Simulation summary

compound, symmetry, system, theory, remark, result
clean W(110), -, "reaction MoCp2H2 → C10H11Mo* + H* (by C-H scission; MoCp2H2 = bis(cyclopentadienyl)dihydridomolybdenum) at a full inhibitor layer of acetylacetone (enol) (bound by Hacac → C5H7O2* + ½ H2; 2.7 per nm²), 1.48 nm² cell", optB88-vdW//r2SCAN+rVV10, "not checked against measurements; the inhibitors move aside, over an unknown barrier", transition-state energy (relative to the separated reactants) 2.18 eV; activation barrier (from the adsorbed state) 2.87 eV; reaction energy (from the separated reactants to the adsorbed products) 1.53 eV
wurtzite Al0.75Sc0.25N with Mg on 18.8% of the cation sites and compensating vacancies on 6.25% of the N sites, -, "stress-free, one quasi-random Al27Sc12Mg9N45 cell", r2SCAN, -, static permittivity perpendicular to c (at fixed strain) 9.31; static permittivity along c (at fixed strain) 16.08
"surface reaction CH₃CH₂CH₃_ads → CH₃CH₂CH₂_ads + H_ads on NiSi(111), Ni/Si termination", -, -, harmonic transition-state theory on r2SCAN+rVV10//rev-vdW-DF2, the same calculation in rev-vdW-DF2 missed its lab check on barriers, "log10 of the forward rate constant in s⁻¹ (200 °C) 2.1; log10 of the forward rate constant in s⁻¹ (300 °C) 3.8; log10 of the forward rate constant in s⁻¹ (400 °C) 5.0; log10 of the backward rate constant in s⁻¹ (300 °C, per site at unit coverages) -5.1; log10 of the reaction probability per collision from the gas (300 °C) -8.3"
a-InGaZnO₄ at a low density of 5.24 g/cm³, -, "In atom (bonded to 5 O; 3.14 Å from the defect) at interstitial H (charge +1; as a hydroxyl; nearest metals In at 2.6 Å, In at 2.6 Å, In at 2.9 Å, Ga at 3.1 Å and In at 3.1 Å)", r2SCAN, "such values missed their lab check, which had only other elements; a learned potential made the glass", quadrupole coupling C_Q of ¹¹⁵In 222 MHz; field-gradient asymmetry η 0.88
amorphous-phase Ga₂O₃, -, "Ga atom (bonded to 4 O; 3.25 Å from the defect) at an O vacancy holding one H (charge -1; as H on metal; the missing O was bonded to 3 Ga; nearest metals Ga at 1.3 Å, Ga at 1.8 Å, Ga at 2.5 Å, Ga at 3.0 Å and Ga at 3.1 Å)", r2SCAN, "such values missed their lab check; a learned potential made the glass; metals trap two of the electrons, and in HSE06 such forms are almost never as stable as charge +1", quadrupole coupling C_Q of ⁷¹Ga -6.8 MHz; field-gradient asymmetry η 0.71
Cu, Fm3̄m, "freestanding 1.86 nm (111) film, 9 atomic layers, 300 K, current along [10-1]", RPBE on rescaled r2SCAN geometries, not checked against measurements, ballistic conductance per width 27.8 G₀/nm; ballistic conductance per cross-sectional area 1.13 ×10¹⁵ S/m²; ratio to the bulk's ballistic conductance per area 1.01; ratio to the bulk's conductivity (at the same constant relaxation time) 0.954
"H-terminated Si(100)-(2×1), one H per surface dimer atom", -, "reaction Si-H* + Ru(EtCp)(dmpd) → Si-Ru(dmpd)* + EtCpH (with further changes of bonds; Ru(EtCp)(dmpd) = (2,4-dimethylpentadienyl)(ethylcyclopentadienyl)ruthenium), 1.18 nm² cell, gas at 10 Pa", transition-state theory on r2SCAN+rVV10, this method missed its lab check on sticking probabilities; a lower path may exist; crowded by its periodic images; other bonds change too; the saddle covers only part of the step; with estimated vibrations, "log10 of the net rate per site in s⁻¹, ignoring competing reactions (150 °C) -13.1; log10 of the net rate per site in s⁻¹, ignoring competing reactions (250 °C) -10.8; log10 of the net rate per site in s⁻¹, ignoring competing reactions (350 °C) -9.1; log10 of the net rate per site in s⁻¹, ignoring competing reactions (450 °C) -7.9"
oxygen vacancy near the a-SiO₂/β-Ga₂O₃(2̄01) interface, -, "1.0 Å into the β-Ga2O3 from interface 1, total charge 0, reaction: the O vacancy + H2 → 2 H on its cations", r2SCAN + transition-state theory with a kT/h prefactor, one path at one site in one model; not checked against measurements, log10 of the zero-point-corrected forward rate per second (at 125 °C) -9.1; log10 of the zero-point-corrected forward rate per second (at 400 °C) 0.1; log10 of the zero-point-corrected reverse rate per second (at 125 °C) -10.8; log10 of the zero-point-corrected reverse rate per second (at 400 °C) -0.9
cuprite Cu₂O, -, "interstitial Li (Liᵢ) diffusion, path: the lowest for long-range travel, charge +1", PBEsol, not checked against measurements, migration barrier 0.11 eV; migration volume (positive if pressure raises the barrier) 3.6 Å³; slope of the migration barrier with tensile biaxial strain in the (001) plane (minimum over orientations) -15 meV/%; slope of the migration barrier with tensile biaxial strain in the (001) plane (maximum over orientations) 1 meV/%; slope of the migration barrier with tensile strain under uniaxial stress along [110] (minimum over orientations) -30 meV/%; slope of the migration barrier with tensile strain under uniaxial stress along [110] (maximum over orientations) 25 meV/%
clean Co(0001), -, "reaction MoCl5 → MoCl4* + Cl* at a full inhibitor layer of acetylacetone (enol) (bound by Hacac → C5H7O2* + ½ H2; 2.7 per nm²), less one molecule per cell,, 1.47 nm² cell, gas at 10 Pa", transition-state theory on optB88-vdW//r2SCAN+rVV10, "not checked against measurements; the product can fall back, so it assumes a further step that takes 1 s; with estimated vibrations", "log10 of the net rate per site in s⁻¹, ignoring competing reactions (250 °C) -9.1; log10 of the net rate per site in s⁻¹, ignoring competing reactions (400 °C) -7.1; log10 of the net rate per site in s⁻¹, ignoring competing reactions (550 °C) -5.8"
perovskite SrTiO₃ with 4 Sr replaced by Ca in a supercell of 8 formula units, -, "one quasi-random cell, (110) film clamped to the lattice of SrRuO3, space group P1", PBEsol, not checked against measurements; functionals give different space groups; for one orientation of the dopants, mean in-plane stress (positive if tensile) 3.6 GPa; imposed biaxial strain (positive if tensile) 0.96 %
monoclinic (P21/c) HfO2 with Mg on 3.12% of the cation sites and compensating vacancies on 1.56% of the O sites, -, "clamped to the polar phase's (111) plane at 0% biaxial strain, in its own lowest orientation, one quasi-random Hf31MgO63 cell", PBEsol, not checked against measurements; the monoclinic phase is strongly distorted, shortest edge of the pseudocubic cell 5.047 Å; middle edge of the pseudocubic cell 5.157 Å; longest edge of the pseudocubic cell 5.379 Å